Calculated properties

A P substitutional on Sb (site 1 of 3) in Au5Sb3 in Pmm2 (1 in 12) was studied in PET-MAD-S 1.6 (machine-learned potential) (remark: doubtful: it relaxed to a cell whose proportions differ from the given one's by over 8%), where its substitutional energy equals -0.10 eV.